At the DFT-PBEsol level, O₂Pb in C2/m (12 GPa) shows a lowest optical phonon at the zone centre (negative if imaginary) of 49.52 cm⁻¹.

At the DFT (LDA) level, O₃SiZn in R3c shows a calculated band gap of 3.79 eV.

At the DFT-PBEsol level, ordered Cd₀.₇₅Hg₀.₂₅S₀.₂₅Te₀.₇₅ in Pm (6 GPa) shows a volume of 28.5 Å³/atom.

According to DFT-HSE06, BaIrO₆Pd in P312 (biaxial ε_∥ = -1.6%, (0001) plane) has a calculated band gap of 1.55 eV.

At the DFT-PBEsol level, CdSe₄Sn₃ in Pm3̄m shows a formation energy of -0.44 eV/atom.

According to HSEsol, AgGaNi₂ in P4/mmm (remark: doubtful) has a mean Fermi velocity of 5.555 10⁵ m/s.

According to DFT-HSE06, Zr3TeSe2 in R32 has a shear modulus (Hill average) of 73.35 GPa, a Young's modulus (Hill average) of 182.7 GPa, a highest zone-centre vibration of the computed cell of 251.8 cm⁻¹, an energy of mixing from ZrTe and ZrSe in the P-6m2 structure of 49.50 meV/atom, a Poisson's ratio (Hill average) of 0.245 and a longitudinal speed of sound in a polycrystal of 5.449 km/s.

At the PET-MAD-S 1.6 (machine-learned potential) level, ordered In₀.₂₅Al₀.₇₅Sb₀.₂₅As₀.₇₅ in P3m1 shows a lowest optical phonon at the zone centre (negative if imaginary) of 41.15 cm⁻¹.

According to DFT-r2SCAN, Cd₂Hg₄STe₅ in P3m1 has a lattice constant a of 4.574 Å, a lattice constant c of 22.36 Å, a density of 6.957 g/cm³, a mean distance to the nearest neighbour of 2.768 Å, a shortest distance from S to its first shell of neighbours of 2.538 Å and a longest distance from S to its first shell of neighbours of 2.711 Å.

According to DFT-HSE06, BaSc₂Te₄ in Cccm (in the BaIn₂Te₄ lattice) has a calculated smallest direct gap of 2.350 eV.

According to DFT-r2SCAN, YPdP in F-43m has a calculated smallest direct gap of 1.059 eV.

According to DFT (LDA), NZr₂ in I4₁/amd has a density of states within about 0.2 eV of the Fermi level of 0.420 states/eV per atom.

At the rVV10 level, C₄N₆ in Cmce (4 GPa) shows a lowest optical phonon at the zone centre (negative if imaginary) of 83.93 cm⁻¹.

According to DFT-r2SCAN, LaNbO₆Sr₂ in R3̄ has an electron effective mass of 0.91 m_e.

According to r²SCAN+D3(BJ), LaHBrI in R3m (at 1 GPa) (remark: without LO-TO splitting) has a highest zone-center phonon of 971 cm-1.

According to HSE06+D3, Cl₆HfLi₂ in R3̄ (-1% uniaxial strain parallel to [112̄0]) has a volume of 22.8 Å³/atom.